DFT results

Task: estimate the HSEsol result for a neutral Rh-site vacancy (5-fold site) in Sr$_2$Rh$_3$PtGa$_4$ (P-4m2, #115) (30-atom supercell).
Answer: density of states within about 0.4 eV of the Fermi level 0.345 states/eV per atom

Task: estimate the vdW-DF2 result for a neutral Si vacancy (5-fold site) in BaFeSi3 (I4mm) (25-atom cell).
Answer: density of states within about 0.4 eV of the Fermi level 0.745 states/eV per atom, spin polarisation near the Fermi level -37.03 %, net spin moment of the cell 5.931 μB and largest spin moment on one atom 2.020 μB

Task: estimate the GGA-PBEsol result for a Cl-for-N substitution (6-fold site) in Ca$_3$Ta$_3$WN$_8$ (R-3m, #166) (substitution level 1/16) (remark: doubtful: the average over energy may be far from the value at the Fermi level itself, and can even change the other way).
Answer: density of states within about 0.4 eV of the Fermi level 0.390 states/eV per atom

Q: What does r²SCAN give for an Al-for-Fe substitution (site 5 of 8) in Fe$_8$CoNi (P3m1, #156) (4.17% Al-doped)?
A: The density of states within about 0.4 eV of the Fermi level is 0.933 states/eV per atom, the spin polarisation near the Fermi level is -67.85 %, the net spin moment of the cell is 65.17 μB and the largest spin moment on one atom is 2.632 μB.

Q: What does SOGGA give for a Cl-for-B substitution (9-fold site) in Ba$_2$Pd$_5$B$_4$ (C2/m, #12) (substitution level 1/12)?
A: The density of states within about 0.4 eV of the Fermi level is 0.289 states/eV per atom.

Task: estimate the GGA-PBEsol result for a C-for-N substitution in Al$_2$NAs (P3m1, #156) (substitution level 1/9).
Answer: density of states within about 0.4 eV of the Fermi level 0.127 states/eV per atom

Q: What does GGA-PBEsol give for a neutral Hf vacancy in HfZrAuAg (P4mm) (32-atom cell)?
A: The density of states within about 0.4 eV of the Fermi level is 0.597 states/eV per atom.

Q: What does r²SCAN give for an Au-for-Pt substitution in L12 Pt$_3$Ag (Pm-3m, #221) (substitution level 1/24)?
A: The density of states within about 0.4 eV of the Fermi level is 0.802 states/eV per atom.

Task: estimate the r²SCAN result for a Ge-for-C substitution (site 3 of 8) in WSiC$_2$ (R3m, #160) (12.5% Ge-doped).
Answer: density of states within about 0.4 eV of the Fermi level 0.414 states/eV per atom

Task: estimate the GGA-PBEsol result for a neutral Nb-on-Ti antisite defect in Ti$_3$Nb$_2$Ge$_3$ (P6$_3$/mcm, #193) (32-atom supercell).
Answer: density of states within about 0.4 eV of the Fermi level 0.743 states/eV per atom

Q: What does HSE give for an Ag-for-Ni substitution in Ni$_2$Cu$_4$Al$_9$ (P-3m1, #164) (substitution level 1/6)?
A: The density of states within about 0.4 eV of the Fermi level is 0.190 states/eV per atom.

Task: estimate the HSE result for a Pt-for-W substitution in D019 WIr$_3$ (P6$_3$/mmc, #194) (substitution level 1/6).
Answer: density of states within about 0.4 eV of the Fermi level 0.528 states/eV per atom